Calculated properties

A Na_Hf center in polar orthorhombic HfO2 (space group #29) was studied in r2SCAN, where its nearest-neighbour Na–O distance, charge state +1 equals 2.07 Å and its magnitude of the Na displacement from its lattice site for defect charge +1 equals 0.32 Å. An ordered monolayer of the carboxylic acid C7H6O2 (R-COOH → RCOO* + ½ H2, R = phenyl) on bare tetragonal W2N(001), of the β-Mo2N type (3.64 molecules per square nanometre, with 2 in the computational cell) was studied in BEEF-vdW on rev-vdW-DF2 geometries (remark: not checked against measurements), where its work function of the surface without the monolayer equals 4.18 eV. Within DD-r2SCAN, La on Hf's site next to Ti on Hf's site in HfZrO4 (space group Pc) (an ordered alloy, in its lowest form at each charge) (remark: the pair may not be bound; not checked against measurements) is found to have a (1-/2-) charge transition level above the VBM of 4.33 eV, a pressure coefficient of the (-1/-2) charge transition level with respect to the valence band edge of 20 meV/GPa and a pressure dependence of the (-1/-2) level depth below E_C, d(E_C − E_T)/dP of -6 meV/GPa. Within r2SCAN+rVV10, the band of the O-H stretch of OH bonded to Si (one mode per cell) at the reacting site before the step O-MoOCl3* + H2O → O-MoOCl2(OH)* + HCl (earlier: MoOCl4 binds at O-H and loses Cl as HCl) on α-cristobalite SiO2(101) surface with 4.9 single silanol groups per nm² (computational cell 1.6 nm² in area) is found to have a d_avg of the bonds involved in the stretching mode of 0.962 Å and a Cartesian force constant of the bonded pair projected onto the bond axis of 49.7 eV/Å². Within r2SCAN+rVV10, the reaction AsH3(g) → AsH2* + H* (dissociative adsorption; AsH2 goes to the Al atom and H to the N atom) at two bonded surface atoms (bare Al and bare N) on clean (11-20)-oriented AlN surface (simulation box cross-sectional area: 1.07 nm2) is found to have a length of the newly formed As–Al bond in the product of 2.47 Å and a length of the newly formed H–N bond in the product of 1.02 Å. the protolytic elimination of HCl from SnHCl + H2 to form SnH2 in the gas phase was studied in CCSD(T)//ωB97X-D3(BJ), where its enthalpy change from reactants to products at 298 K equals 122.2 kJ/mol. orthorhombic MgZnO2 (Pmc2₁) doped with Mo at 3.12% of the Zn sites, i.e. 6.6×10²⁰ Mo per cm³ (ordered alloy, periodic array of neutral dopants, at the undoped r2SCAN lattice, site symmetry 1, no spin-orbit coupling) was studied in TASK on r2SCAN geometries (remark: not checked against measurements; another form is close in energy, and other methods may prefer it; its carriers are neither clearly free nor bound), where its calculated centroid of the second-lowest majority-spin impurity band in the band gap, measured from the valence band maximum equals 2.63 eV, its calculated onset of the second-lowest majority-spin impurity band in the band gap above the VBM equals 2.62 eV, its calculated E_max of the second-lowest majority-spin gap-state band above the VB edge equals 2.63 eV, its occupation of the second-lowest majority-spin in-gap impurity band equals 100 %, its Mo character of the second-lowest majority-spin impurity band in the band gap equals 79 % and its 2nd-lowest majority-spin in-gap IB weight on Mo's neighbors equals 17 %. Within HSE06 at r2SCAN's lattice, C on O's site next to Ge on Ga's site in β-Ga2O3 (space group C2/m) (charge 0, at a 3-fold site of O and a 4-fold site of Ga, C1 symmetry, local vibrational mode: the 2nd highest of 2) (remark: its lab check passed, but had no case like this; may lie within the host's longitudinal optical band) is found to have a mode frequency (harmonic) of 855 1/cm. Within HSE06-D3(BJ)//r2SCAN+rVV10 with a ωB97M-V cluster correction, the etch step (*Si)2(*SiH)SiH + HCl(g) → (*Si)2SiHCl + *SiH2 (HCl breaking the Si-Si dimer bond; biaxially strained by +2%) on Si(100)-(2×1), with one H on each dimer atom (1.23 nm² cell) (remark: not checked against measurements) is found to have an adsorption energy ΔE_ads of the unreacted species (more negative = more strongly bound) of -0.21 eV. Within PBEsol ΔSCF on r2SCAN+rVV10 geometries, a C atom (in C2H6N; bonded to 3 H and N; one of 2 alike) of reacted Hf(NMe2)4 (split into C6H17HfN3 (on N and Si), H (on N) and C2H6N (on Si)) on bare β-Si3N4(10-10) (coverage 0.76 per nm²) (remark: not checked against measurements; other products may be lower) is found to have a core-level C 1s binding-energy shift relative to C bonded to 3 H and N in gaseous Hf(NMe2)4, a mean over 8 such atoms of 0.61 eV. Within harmonic transition-state theory on RPBE//rev-vdW-DF2, the surface reaction N2H4* → NH2NH* + H* over Ru(0001) at a Me-amd coverage of 3.1 per nm² (1.59 nm² cell, Me-amd: N,N'-dimethylacetamidinate) (remark: any barrier to entering the layer is left out) is found to have a log10 γ (reaction probability per gas-phase collision with the surface, no blocking by the layer, 300 °C) of -16.4. Pca2₁ ZrO2 with 6.25% Y on cation sites and 3.12% Cl on anion sites (stress-free, single Zr30Y2O62Cl2 special quasirandom structure, collective polarization reversal through the nonpolar tetragonal intermediate) was studied in r2SCAN+rVV10, where its anion switching displacement relative to the cations (mean) equals 0.600 Å and its effective charge of an anion over its travel equals -1.86 e.